Simulation summary

| Formula | Symmetry | System | Functional | Result | experimental value |
|---|---|---|---|---|---|
| monoclinic Cd$_6$ZnSTe$_6$ | Cm | - | DFT (PBE) | hole effective mass m$_h$* harmonically averaged over directions 0.161 m₀ | - |
| diamond (C) | - | -2% (001) biaxial strain | PBE+D3 | average electron effective mass 0.40 m₀ | unstrained C (diamond, Fd-3m): electron mass = 0.386 m_e (single crystal, conductivity, time-resolved cyclotron resonance) |
| zincblende SiC | - | -1.5% (110) biaxial strain | GFN1-xTB (tight binding) | strain energy E$_s$ 7.502 meV atom⁻¹; average in-plane normal stress (+ tensile, − compressive) -7.247 GPa | - |
| rhombohedral CaSnF$_6$ | R$\bar{3}$ | - | revPBE | average electron effective mass 0.82 m₀ | - |